Computed values

[r2SCAN] glassy Ga2O3, Ga atom (bonded to 5 O at 1.85 to 2.12 Å), quenched structure 1, no defects (remark: such values missed their lab check; a learned potential made the glass): ⁷¹Ga quadrupolar coupling constant C_Q = -21.7 MHz, electric field gradient asymmetry parameter = 0.49
[PBEsol] yttrium-doped wurtzite Al0.75Sc0.25N (8.33% of cation sites), (0001) thin film, in-plane biaxial strain -2%, one Al32Sc12Y4N48 quasirandom supercell, homogeneous ferroelectric switching along the path through the planar h-BN-like configuration: spontaneous polarization P_s (half the switched charge along c) = 120.0 μC/cm²
[rev-vdW-DF2] H-transfer step from adsorbed CHCHCCH2O to the Ru(10-15) surface, CHCHCCH2O* → CHCHCCHO* + H* (remark: not checked against measurements): surface reaction energy ΔE, each adsorbate in its own cell = -0.42 eV
[HSE06-D3//r2SCAN+rVV10] atomic Br adsorbed on hydroxylated monoclinic HfO2(-111), with 2.3 terminal OH and 2.3 bridging OH per nm², coverage of 0.76 nm⁻² (remark: not checked against measurements): energy of adsorption, negative when adsorption is favorable = -0.98 eV, adsorption energy referenced to half a gas-phase Br2 molecule = 0.17 eV
[PBEsol + Boltzmann transport with a constant mean free path] YHg3 (P63/mmc), r2SCAN structure (remark: the same calculation in r2SCAN missed its lab check; the mean Hall coefficient's sign depends on the scattering that is assumed): ordinary Hall coefficient for B ∥ a and ω_cτ ≪ 1 at 295 K (R_H < 0 for electrons) = -1.28 ×10⁻¹⁰ m³/C, weak-field ordinary Hall constant at 295 K for a c-axis field (positive if hole-like) = 3.43 ×10⁻¹⁰ m³/C, directional mean of the ordinary Hall coefficient for ω_cτ ≪ 1 at 295 K (R_H < 0 for electrons) = 0.290 ×10⁻¹⁰ m³/C
[r2SCAN-D4/SMD//B3LYP-D4] reaction of Si(OH)3(OGe(OH)3) with HF in water to yield Si(OH)4 and GeF(OH)3, 1 mol dm⁻³ in pure water, undissociated forms, no explicit solvent (remark: checked against only a few measurements; the continuum hydrates HF too weakly): ΔG_rxn at 25 °C = -28.9 kJ/mol
[r2SCAN on r2SCAN+rVV10 geometries] normal-density amorphous SiO2 generated by bond switching, one CH4 molecule, most stable location in one simulation box, center-to-nearest-atom distance in undisturbed glass: 3.34 Å, shortest contact: H···O 2.93 Å (remark: not checked against measurements; the glass is a bond-switching model): ΔE_sol (free gas → dissolved state, negative if exothermic) = -0.10 eV
[optB88-vdW//rev-vdW-DF2] dissociation of adsorbed B2 into 2 B adatoms on the Si-terminated CoSi2(111) surface (remark: the same calculation in rev-vdW-DF2 missed its lab check; the saddle has no imaginary mode on a rigid slab; the barrier may be too low, as DFT didn't follow the whole path): E_TS − E_IS, with the adsorbed reactant as initial state = 1.58 eV
[harmonic transition-state theory on optB88-vdW//rev-vdW-DF2] reaction Ni(CH3CH(CH3)NCHCHNC(CH3)CH3)(iPr-dad)* → Ni(iPr-dad)* + CH3CH(CH3)NCHCHNC(CH3)CH3* on Ni/Si-terminated NiSi(111), iPr-dad: 1,4-diisopropyl-1,4-diazabutadiene (remark: the same calculation in rev-vdW-DF2 missed its lab check on barriers; the surface itself rearranges; close to its periodic image, so may depend on the cell's size; the barrier may be far too high, as the path may not begin at the reactant's lowest pose; no saddle was found on the path): log10 of the site-normalized backward rate constant in s⁻¹ at unit coverages, 300 °C = -6.6
[ωB97M-V without VV10//ωB97X-D3(BJ)] gaseous BH(NMe3), name: hydrido(trimethylamine)boron (remark: not checked against measurements; a ground state's spin is unsure): isotropic static electronic polarizability = 11.7 Å³
[HSE06 on r2SCAN geometries] amorphous InGaZnO4 with a low mass density of 5.53 g cm⁻³, In atom (bonded to 5 O and 1 H; to 6 O without the defect; 1.80 Å from the defect) at an O vacancy holding one H (charge -1; as H on metal; the missing O was bonded to 2 In, 1 Ga and 1 Zn; nearest metals Zn at 1.6 Å, In at 2.0 Å, In at 2.7 Å, Ga at 3.3 Å and Zn at 3.4 Å) (remark: such values missed their lab check, which had only other elements; a learned potential made the glass; metals trap two of the electrons, and in HSE06 such forms are almost never as stable as charge +1; includes a lasting rearrangement of the glass): ¹¹⁵In nuclear quadrupole coupling constant (C_Q) = -307 MHz
[PBE0-D3(BJ)/SMD//B3LYP-D4] reaction in water in which peracetic acid oxidizes the Si–Si bond of SiH2(OH)–SiH3 (a molecular model of silicon), 1 M etchant, +3 explicit H2O, multi-step oxidation (remark: this method missed its lab check; in ωB97M-V/SMD it lies below a neighboring minimum, so is no barrier from that side): ΔG‡(TS1) relative to separated reactants (Si–O formation + 2 H transfers, 25 °C) = 60.8 kJ/mol
[r2SCAN+rVV10] clean TiN(100), reaction HfCl4 → HfCl3* + Cl* at a full inhibitor layer of pyridine (bound by pyridine → C5H4N* + ½ H2; 4.5 per nm²), less one molecule per cell,, cell footprint 1.78 nm² (remark: not checked against measurements; an unconfirmed saddle; other bonds change too): TS energy relative to separated reactants = -0.27 eV, activation barrier relative to the adsorbed state = 0.93 eV, change in transition-state energy due to the inhibitor (inhibited − uninhibited, most favorable site on each) = 1.78 eV
[r2SCAN] amorphous InGaO_x (In/Ga = 1/5), O atom (bonded to 3 Ga; 3.72 Å from the defect) at interstitial H (charge +1; as a hydroxyl; nearest metals Ga at 2.4 Å, Ga at 2.5 Å, In at 2.5 Å, Ga at 2.8 Å and Ga at 2.9 Å) (remark: not checked against measurements; a learned potential made the glass; without the cell's charged background, about 0.2 eV higher per unit of positive charge; with the core hole its sign may differ): O 1s binding energy shift in the initial-state approximation, relative to the O mean in the pristine film = -0.03 eV, initial-state O 1s core-level binding energy shift relative to the same atom in the defect-free structure = 0.16 eV
[a collision-limit estimate on ωB97M(2)//PBE0-D3(BJ)] gas-phase reaction TiF3Cl → TiF3 + Cl (remark: not checked against measurements): log10 of the upper limit to the high-pressure-limit rate constant (s⁻¹) at 200 °C = -26.4, log10 of the upper limit to the high-pressure-limit rate constant (s⁻¹) at 300 °C = -18.9, log10 of the upper limit to the high-pressure-limit rate constant (s⁻¹) at 400 °C = -13.6
[transition-state theory with Eckart tunneling on ωB97M-V//ωB97X-D3(BJ) (ωB97X-V for some structures)] gas-phase formation of Mo(HCOO)F5 and HF from MoF6 and HCOOH by protonolysis (remark: this method missed its lab check on rates): log10 k at 100 °C (high-pressure limit, k in cm³ molecule⁻¹ s⁻¹) = -20.6, log10 k at 200 °C (high-pressure limit, k in cm³ molecule⁻¹ s⁻¹) = -19.2, log10 k at 300 °C (high-pressure limit, k in cm³ molecule⁻¹ s⁻¹) = -18.2, log10 k at 400 °C (high-pressure limit, k in cm³ molecule⁻¹ s⁻¹) = -17.5